DFT results

Within r2SCAN+rVV10, P-3m1 La2O3(01-11) on Pbca HfO2(010) is found to have a W_sep of 2.25 J m⁻², a shortest film–substrate distance of 1.97 angstrom and an interface dipole Δ of -1.47 eV. NiAl(110) on Co-ended CoSi(111) (FeSi structure) was studied in r2SCAN+rVV10, where its W_sep equals 3.06 J m⁻², its adhesion work (no more than twice the surface energy of the metal) equals 3.06 J m⁻², its wetting angle equals 58 degrees and its interface spacing equals 1.53 angstrom. I-42m Cu2CdGeSe4(001) on Pnma SrSnO3(010) was studied in r2SCAN+rVV10, where its W_sep equals 0.83 J m⁻², its shortest film–substrate distance equals 2.02 angstrom and its interface dipole Δ equals -0.42 eV. Within r2SCAN+rVV10, K(110)/MnP-type PtSi(011) is found to have a W_sep of 1.41 J m⁻², an adhesion work (no more than twice the surface energy of the metal) of 0.26 J m⁻², a wetting angle of 0 degrees and an interface spacing of 1.86 angstrom. Within r2SCAN+rVV10, Zr(0001) (P6₃/mmc) on a Sb₂Te(0001) (P-3m1) substrate is found to have a W_sep of 1.75 J m⁻², a shortest film–substrate distance of 2.83 angstrom and a work function difference (Zr minus Sb₂Te) of -0.04 eV. Within r2SCAN+rVV10, Pt(001)/scheelite-type LiYF₄(101) (remark: this method failed a lab check: a work of adhesion's change between two substrates) is found to have a W_sep of 0.54 J m⁻², an adhesion work (no more than twice the surface energy of the metal) of 0.54 J m⁻² and a wetting angle of 142 degrees. SnO₂(100) (P4₂/mnm) on an InGaP₂(100) (P-4m2) [zincblende (110)] substrate was studied in r2SCAN+rVV10, where its W_sep equals 1.17 J m⁻², its shortest film–substrate distance equals 1.67 angstrom and its interface dipole Δ equals 0.36 eV. Within r2SCAN+rVV10, CuAl₂(211) (I4/mcm) on an InGaSb₂(100) (P-4m2) [zincblende (110)] substrate (remark: this method failed a lab check: work of separation) is found to have a W_sep of 1.10 J m⁻². Within r2SCAN+rVV10, Fm-3m Ni(100) on P4/nmm SnO(001) (remark: this method failed a lab check: work of separation) is found to have a W_sep of 1.92 J m⁻². Zr₅Si₃(0001) (P6₃/mcm) on a ZnS(0001)A (P6₃mc) [4H polytype] substrate was studied in r2SCAN+rVV10 (remark: this method failed a lab check: work of separation), where its W_sep equals 2.51 J m⁻². Fm-3m DyH2(111) on P6/mmm ThIr5(0001) was studied in r2SCAN+rVV10, where its W_sep equals 3.73 J m⁻², its shortest film–substrate distance equals 1.69 angstrom and its work function difference (DyH₂ minus ThIr₅) equals -2.33 eV. GeTe(11-20) (R3m) on an AgInSe₂(110) (I-42d) substrate was studied in r2SCAN+rVV10, where its W_sep equals 0.69 J m⁻², its shortest film–substrate distance equals 2.63 angstrom and its interface dipole Δ equals -0.11 eV. Pm-3m NiAl(110) on P-31m Ta2N(10-10) was studied in r2SCAN+rVV10, where its W_sep equals 3.33 J m⁻², its shortest film–substrate distance equals 2.01 angstrom and its work function difference (NiAl minus Ta₂N) equals 0.65 eV. Within r2SCAN+rVV10, TmMg(110) (Pm-3m) on an Ag₃Sn(100) (Pmmn) substrate is found to have a W_sep of 2.25 J m⁻², a shortest film–substrate distance of 2.81 angstrom and a work function difference (TmMg minus Ag₃Sn) of -0.67 eV. Within r2SCAN+rVV10, CaSc₂O₄(001) (Pnma) on a MnF₂(100) (P4₂/mnm) substrate is found to have a W_sep of 1.02 J m⁻², a shortest film–substrate distance of 2.04 angstrom and an interface dipole Δ of -1.13 eV. ScAl₃N₄(010) (Cm) [wurtzite (11-20)] on a Ga₂O₃(01-12) (R-3c) substrate was studied in r2SCAN+rVV10, where its W_sep equals 3.38 J m⁻², its shortest film–substrate distance equals 1.82 angstrom and its interface dipole Δ equals -0.99 eV. Within r2SCAN+rVV10, LaRh(111) (Cmcm) on a RuGa₂(111) (Fddd) substrate (remark: this method failed a lab check: work of separation) is found to have a W_sep of 2.49 J m⁻². Within r2SCAN+rVV10, CsPbBr₃(100) (Pm-3m) on a Ba₃P₄(010) (Fdd2) substrate is found to have a W_sep of 0.87 J m⁻², a shortest film–substrate distance of 2.69 angstrom and an interface dipole Δ of 1.51 eV. CdSnAs₂(100) (I-42d) on a CuAlTe₂(001) (I-42d) substrate, lattice match 2 was studied in r2SCAN+rVV10, where its W_sep equals 1.61 J m⁻², its shortest cross-interface distance d_min equals 2.37 angstrom and its interface dipole Δ equals -1.08 eV. Within r2SCAN+rVV10, Y₂SiO₅(11-1) (C2/c) on a LaBr₃(10-10) (P6₃/m) substrate is found to have a W_sep of 0.65 J m⁻², a shortest film–substrate distance of 2.14 angstrom and an interface dipole Δ of -1.29 eV. Within r2SCAN+rVV10, ZrS₃(001) (P2₁/m) on an YOF(0001) (R-3m) substrate is found to have a W_sep of 0.26 J m⁻², a shortest film–substrate distance of 2.96 angstrom and an interface dipole Δ of 0.00 eV. Pb(001)/caesium chloride-type RuSi(110) was studied in r2SCAN+rVV10, where its W_sep equals 1.49 J m⁻², its adhesion work (no more than twice the surface energy of the metal) equals 0.93 J m⁻², its wetting angle equals 0 degrees and its interface spacing equals 2.61 angstrom. LaRu₂(111) (Fd-3m) on a BeO(0001)A (P6₃mc) substrate was studied in r2SCAN+rVV10 (remark: this method failed a lab check: work of separation), where its W_sep equals 2.01 J m⁻². Within r2SCAN+rVV10, Gd₂BiO₂(001) (I4/mmm) on a Cu₃Au(100) (Pm-3m) substrate is found to have a W_sep of 3.13 J m⁻², a shortest film–substrate distance of 3.09 angstrom and a work function difference (Gd₂BiO₂ minus Cu₃Au) of -0.81 eV.